Al4Sb3As (P3m1, no. 156)
functional: SCAN
remark: doubtful: it includes the strain energy of another functional's geometry
heat of formation: -0.28 eV per atom

Pb3SnTi2O9 (Cmmm, no. 65)
functional: DFT (PBEsol)
heat of formation: -2.09 eV per atom

LaTaO2Te2 (R-3m, no. 166)
functional: DFT (PBEsol)
heat of formation: -1.45 eV per atom

HfZr3S8 (P-43m, no. 215)
functional: SevenNet-l3i5 (machine-learned potential)
heat of formation: -1.32 eV per atom

Mg2SbBr (R-3m, no. 166)
functional: DFT (r2SCAN)
heat of formation: -0.82 eV per atom

half-Heusler ScAuSn (F-43m, no. 216)
functional: PET-MAD-S 1.6 (machine-learned potential)
heat of formation: -0.84 eV per atom

TaNbC2 (P-6)
functional: DFT (PBE)
remark: doubtful: it includes the strain energy of another functional's geometry
heat of formation: -0.12 eV per atom

KHfAsCl2 (P-6m2, no. 187)
functional: DFT (LDA)
remark: doubtful: it includes the strain energy of another functional's geometry
heat of formation: -1.40 eV per atom

defect chalcopyrite CdGa2Se4
functional: AM05
heat of formation: -0.61 eV per atom

Zn3STe2 (P3m1, no. 156)
functional: DFT (PBEsol)
heat of formation: -0.47 eV per atom

TiVC2 (R-3m)
functional: DFT (PBEsol)
remark: doubtful: it includes the strain energy of another functional's geometry
heat of formation: -0.75 eV per atom

TiVSi2 (Pmmm)
functional: DFT (PBEsol)
heat of formation: -0.50 eV per atom